Calculated properties

LDA gives Pd₂Ge₂SeS in P2₁, no. 4 (remark: doubtful: it includes the strain energy of another functional's geometry) an energy of mixing ΔE_mix (reference states: PdGeS and PdGeSe, both in space group Pca21) of 12.20 meV per atom.
PBEsol gives Pd₄Ge₄Se₃S in P1, no. 1 an energy of mixing ΔE_mix (reference states: PdGeS and PdGeSe, both in space group Pca21) of 7.018 meV per atom.